{"formula": "Ti₅Mo₃", "sg": "Pmm2", "xc": "hybrid DFT (HSE06)", "density of states within about 0.2 eV of the Fermi level [states/eV per atom]": 0.927}
{"formula": "HfScCu", "sg": "P4/nmm", "case": "on the lattice of HfTiCu", "xc": "DFT (LDA)", "density of states within about 0.2 eV of the Fermi level [states/eV per atom]": 1.208, "spin polarisation near the Fermi level [%]": -3.94, "largest spin moment on one atom [μB]": 0.099}
{"formula": "CaNiAuSi₂", "sg": "I4̄m2", "xc": "DFT-PBEsol", "density of states within about 0.2 eV of the Fermi level [states/eV per atom]": 0.527, "shear modulus (Hill average) [GPa]": 47.95, "Young's modulus (Hill average) [GPa]": 126.0, "elastic constant C11 [GPa]": 176.3, "elastic constant C12 [GPa]": 56.87, "elastic constant C13 [GPa]": 90.00}
{"formula": "AlSc₂In", "sg": "Cmcm", "case": "on the lattice of MgSc2In", "xc": "HSEsol", "density of states within about 0.2 eV of the Fermi level [states/eV per atom]": 0.407}
{"formula": "Ti3Mo2Pt", "sg": "P4/mmm", "case": "at 2 GPa", "xc": "DFT (r2SCAN)", "density of states within about 0.2 eV of the Fermi level [states/eV per atom]": 0.955}
{"formula": "rhombohedral barium bismuthate", "xc": "rMS-RPBEl", "density of states within about 0.2 eV of the Fermi level [states/eV per atom]": 0.083}
{"formula": "In₂GaAsBi₂", "sg": "I4̄m2", "case": "on the lattice of In2GaAsSb2", "xc": "DFT-PBEsol", "density of states within about 0.2 eV of the Fermi level [states/eV per atom]": 0.063}
{"formula": "YLaPdCu", "sg": "F4̄3m", "case": "on the lattice of YScPdCu", "xc": "hybrid DFT (HSE06)", "density of states within about 0.2 eV of the Fermi level [states/eV per atom]": 0.596, "mean Fermi velocity [10⁵ m/s]": 4.843}